NaAg2Cl3 [I4/mmm]; r²SCAN+D4; hole mass (harmonic mean over directions) 0.742 m_e
TlHfSe2Cl [P21/m]; r2SCAN; hole mass (harmonic mean over directions) 0.807 m_e
MgGaAlSe2STe [P1]; rev-vdW-DF2 (remark: doubtful); hole mass (harmonic mean over directions) 1.098 m_e
MoW3Os2Te8 [P1]; r2SCAN; hole mass (harmonic mean over directions) 0.601 m_e; energy of mixing from Mo2OsTe4 and W2OsTe4 in the P-1 structure -1.339 meV/atom
CdAl4Sb4Se [Cm]; HSE06; hole mass (harmonic mean over directions) 0.254 m_e; median energy of the optical transitions 4.386 eV
CaPbGeO4 [Fdd2]; PBEsol; hole mass (harmonic mean over directions) 1.433 m_e; shear modulus (Hill average) 27.27 GPa; Young's modulus (Hill average) 73.92 GPa; highest zone-centre vibration of the computed cell 728.4 cm⁻¹; Poisson's ratio (Hill average) 0.355; longitudinal speed of sound in a polycrystal 4.448 km/s
HfZrCl8 [P2]; LDA (remark: doubtful); hole mass (harmonic mean over directions) 1.817 m_e
Te2As2S [R-3m], 2D slab, 3-layer; LDA; hole mass (harmonic mean over directions) 1.147 m_e
ordered Mg0.6Cd0.2Hg0.2Se0.2Te0.8 [P1]; TASK; hole mass (harmonic mean over directions) 0.566 m_e
H8N2ClF [F-43m]; rVV10; hole mass (harmonic mean over directions) 1.775 m_e
SrV2O6 [C2/m]; AK13; hole mass (harmonic mean over directions) 2.009 m_e
ordered Na0.25Li0.75CN [Pm]; PBEsol (remark: doubtful); hole mass (harmonic mean over directions) 5.787 m_e
SiS2 [P42/nmc]; rev-vdW-DF2; hole mass (harmonic mean over directions) 0.923 m_e; shear modulus (Hill average) 21.10 GPa; Young's modulus (Hill average) 52.99 GPa; elastic constant C11 176.5 GPa; elastic constant C12 -7.37 GPa; elastic constant C13 11.04 GPa
MgZnGaPN4 [Pc]; LDA; hole mass (harmonic mean over directions) 1.267 m_e
KAlSeS [C2]; PBEsol; hole mass (harmonic mean over directions) 1.236 m_e; highest zone-centre vibration of the computed cell 492.5 cm⁻¹; median energy of the optical transitions 6.460 eV; energy of mixing from KAlS2 and KAlSe2 in the C2/c structure 3.755 meV/atom
B5PAs3Sb [R3m]; PBEsol; hole mass (harmonic mean over directions) 0.291 m_e; shear modulus (Hill average) 120.3 GPa; Young's modulus (Hill average) 278.5 GPa; elastic constant C11 305.4 GPa; elastic constant C12 54.98 GPa
Zn2GaPN4 [Pmn21]; LDA; hole mass (harmonic mean over directions) 1.018 m_e
Zn2GeTe4 [I-42m]; WC; hole mass (harmonic mean over directions) 0.332 m_e
InGa2Te2Se [Cm], 2D slab, 1 layer thick; rev-vdW-DF2; hole mass (harmonic mean over directions) 0.455 m_e
NbSe2IBr [P-1], 2D slab, 2-layer; r²SCAN+rVV10 (remark: doubtful); hole mass (harmonic mean over directions) 1.756 m_e
BeAg2SiTe4 [I-4]; LAK; hole mass (harmonic mean over directions) 0.307 m_e; median energy of the optical transitions 4.301 eV
GaAl5SbAs5 [Pmm2]; PBEsol; hole mass (harmonic mean over directions) 0.230 m_e
ScOCl [Pmmn], sheet, 1 layer; HISS (remark: doubtful); hole mass (harmonic mean over directions) 1.697 m_e
PbHg3Se4 [Pmn21]; PBEsol; hole mass (harmonic mean over directions) 0.918 m_e